Crystal	Space group	Case	Functional	Remark	Result
Ag₃Cu₃Sn₂	R3̄m, #166	-	PBEsol	-	electronic DOS in a window of about ±0.2 eV centered on the Fermi energy 0.247 states/eV per atom
rock-salt hafnium nitride	Fm3̄m, #225	-2.4% biaxial strain in the (001) plane	PBE	-	electronic DOS in a window of about ±0.2 eV centered on the Fermi energy 0.297 states/eV per atom; average v_F 10.88 10⁵ m/s; strain-induced change in total energy 30.43 meV/atom; mean in-plane stress (negative in compression) -18.49 GPa
ordered Sn₀.₃₇₅Si₀.₆₂₅	R3m, #160	-	WC	doubtful	electronic DOS in a window of about ±0.2 eV centered on the Fermi energy 0.036 states/eV per atom
SnZnO₂	P6̄m2, #187	-	revPBE	-	electronic DOS in a window of about ±0.2 eV centered on the Fermi energy 0.186 states/eV per atom; average v_F 5.159 10⁵ m/s
TiMoSe4	-	sheet	PBEsol	-	electronic DOS in a window of about ±0.2 eV centered on the Fermi energy 0.565 states/eV per atom
TaMoSSe₃	P3m1, #156	-	PBE+D3(BJ)	-	electronic DOS in a window of about ±0.2 eV centered on the Fermi energy 0.442 states/eV per atom
Ta₆AgAl	Pm3̄, #200	+1.5% biaxial strain in the (001) plane, other dimensions held	PBEsol	-	electronic DOS in a window of about ±0.2 eV centered on the Fermi energy 1.401 states/eV per atom
CrMnP₂S₆	C2, #5	+1.5% biaxial strain in the (001) plane, other dimensions held	rev-vdW-DF2	doubtful: the average over energy may be far from the value at the Fermi level itself, and can even change the other way	electronic DOS in a window of about ±0.2 eV centered on the Fermi energy 0.235 states/eV per atom; spin polarisation of the electronic states near the Fermi level -75.11 %
Pt₃SSe₃Te₂	P3m1, #156	-	PBE	doubtful	electronic DOS in a window of about ±0.2 eV centered on the Fermi energy 0.293 states/eV per atom
Cd₂AsI	P3m1, #156	-	LDA	-	electronic DOS in a window of about ±0.2 eV centered on the Fermi energy 0.163 states/eV per atom; average v_F 4.558 10⁵ m/s
WVO₄	I4̄m2, #119	on the lattice of TiVO4	optB88-vdW	-	electronic DOS in a window of about ±0.2 eV centered on the Fermi energy 0.543 states/eV per atom; spin polarisation of the electronic states near the Fermi level 67.63 %; highest spin magnetic moment among all atomic sites 1.908 μ_B
Fe₃CoNi	Fmm2, #42	-3.6% biaxial strain in the (100) plane, other dimensions held	PBEsol	doubtful	electronic DOS in a window of about ±0.2 eV centered on the Fermi energy 1.075 states/eV per atom; strain-induced change in total energy 42.37 meV/atom
FeB-type hafnium monosilicide	Pnma, #62	-3% biaxial strain in the (001) plane	PBE	-	electronic DOS in a window of about ±0.2 eV centered on the Fermi energy 0.250 states/eV per atom; strain-induced change in total energy 33.45 meV/atom; mean in-plane stress (negative in compression) -10.96 GPa
In₄O₄SSe	Pmmm, #47	-	PBE	doubtful	electronic DOS in a window of about ±0.2 eV centered on the Fermi energy 0.025 states/eV per atom
InP	P-6m2	-	PBE	-	electronic DOS in a window of about ±0.2 eV centered on the Fermi energy 0.486 states/eV per atom; average v_F 8.331 10⁵ m/s; energy relative to zinc blende 411.8 meV/atom
LiPdSi₂	Cmcm, #63	-	r2SCAN	-	electronic DOS in a window of about ±0.2 eV centered on the Fermi energy 0.380 states/eV per atom
LaTi₂SbO₆	Cm, #8	at 8 GPa	PBE	-	electronic DOS in a window of about ±0.2 eV centered on the Fermi energy 0.138 states/eV per atom
CsB₃C₅	Amm2, #38	-	r2SCAN	-	electronic DOS in a window of about ±0.2 eV centered on the Fermi energy 0.170 states/eV per atom
AuO2F6	P-1	+1.5% biaxial strain in the (001) plane	r²SCAN+D3(BJ)	doubtful: the average over energy may be far from the value at the Fermi level itself, and can even change the other way	electronic DOS in a window of about ±0.2 eV centered on the Fermi energy 0.725 states/eV per atom
PtAg	P-6m2	+2.25% uniaxial strain along [0001], other dimensions held	PBE	-	electronic DOS in a window of about ±0.2 eV centered on the Fermi energy 0.393 states/eV per atom; average v_F 8.814 10⁵ m/s
Li₂Be₂CTe	P4mm, #99	-	PBE+D3(BJ)	-	electronic DOS in a window of about ±0.2 eV centered on the Fermi energy 0.165 states/eV per atom
CsCl-type CdAg	-	-	LDA (VWN)	-	electronic DOS in a window of about ±0.2 eV centered on the Fermi energy 0.251 states/eV per atom
LaHg2	P6/mmm	-	PBE	-	electronic DOS in a window of about ±0.2 eV centered on the Fermi energy 0.674 states/eV per atom; average v_F 5.583 10⁵ m/s
rammelsbergite (NiAs2)	Pnnm	-	PBEsol	-	electronic DOS in a window of about ±0.2 eV centered on the Fermi energy 0.393 states/eV per atom
TaMoS₄	P6̄m2, #187	-	LDA	-	electronic DOS in a window of about ±0.2 eV centered on the Fermi energy 0.390 states/eV per atom
Sr₂TiNbO₆	I4/m, #87	-	r²SCAN+rVV10	-	electronic DOS in a window of about ±0.2 eV centered on the Fermi energy 0.215 states/eV per atom
simple cubic antimony	-	-	LDA	-	electronic DOS in a window of about ±0.2 eV centered on the Fermi energy 0.466 states/eV per atom; average v_F 16.13 10⁵ m/s
SbScSeTe₂	R3m, #160	on the lattice of SbGaSeTe2	PBE+D3(BJ)	doubtful	electronic DOS in a window of about ±0.2 eV centered on the Fermi energy 0.031 states/eV per atom
BiRuAl₂O₆	R3, #146	-	PBE	-	electronic DOS in a window of about ±0.2 eV centered on the Fermi energy 0.424 states/eV per atom; spin polarisation of the electronic states near the Fermi level -93.90 %; highest spin magnetic moment among all atomic sites 0.727 μ_B
AuMn₂TiO₄	Pmmm, #47	-	r2SCAN	-	electronic DOS in a window of about ±0.2 eV centered on the Fermi energy 0.206 states/eV per atom; spin polarisation of the electronic states near the Fermi level -71.63 %; highest spin magnetic moment among all atomic sites 4.412 μ_B
ordered Hf₀.₅Ti₀.₅Si	Pmc2₁, #26	+1.2% uniaxial strain along [100]	LDA (VWN)	-	electronic DOS in a window of about ±0.2 eV centered on the Fermi energy 0.270 states/eV per atom
Cu₂TlSe₂	I4/mmm, #139	-	r2SCAN	-	electronic DOS in a window of about ±0.2 eV centered on the Fermi energy 0.466 states/eV per atom